{"compound": "YB4", "space_group": "P4/mbm", "system": "Ca substituting for Y, 1 in 8", "method": "HSE06", "average DOS within approximately ±0.4 eV of the Fermi level [states/eV per atom]": 0.103}
{"compound": "YAgSe2", "space_group": "P-3m1", "method": "MACE-MPA-0+D3(BJ) (machine-learned potential)", "volume [Å^3/atom]": 23.4}
{"compound": "orthorhombic SrNi2ZnF8", "space_group": "Cmmm, no. 65", "method": "PBEsol", "calculated energy gap [eV]": 1.09}
{"compound": "IrBiSe", "space_group": "P213", "system": "Sn substituting for Bi, 1 in 8", "method": "PBEsol", "calculated widest DOS gap near the Fermi level EF [eV]": 0.464, "calculated highest occupied to lowest unoccupied eigenvalue gap [eV]": 0.000}